Computed values

Compound, Symmetry, Case, Functional, Remark, Result
WMo, Cmmm, +2% biaxial strain in the (010) plane, PET-OMat-S (machine-learned potential), -, volume 16.4 Å³/atom
B2 TaRu, Pm-3m, -, PBE, doubtful: the cell is unstable against strain in DFT, elastic constant C11 122.1 GPa; elastic constant C12 317.9 GPa; elastic constant C44 81.83 GPa
SnZrO3, No. 221, at 5 GPa, PBEsol, -, computed band gap 1.66 eV
NiFe, No. 221, -, PBE, -, energy of formation 0.07 eV/atom
Co3Pt, No. 221, -, PBEsol, -, elastic constant C12 193.5 GPa; elastic constant C44 164.4 GPa; largest spin moment on one atom 1.729 μB; Poisson's ratio (Hill average) 0.294; longitudinal speed of sound in a polycrystal 5.414 km/s; transverse speed of sound in a polycrystal 2.923 km/s
InLiO, No. 12, at 4 GPa, PBE, -, density of states within about 0.4 eV of the Fermi level 0.134 states/eV per atom
Nb2ZrTi2N5, Cm, -, PET-OMat-S (machine-learned potential), -, energy of formation -1.44 eV/atom
AuCu2In3, No. 164, -, PBE, -, density of states within about 0.4 eV of the Fermi level 0.432 states/eV per atom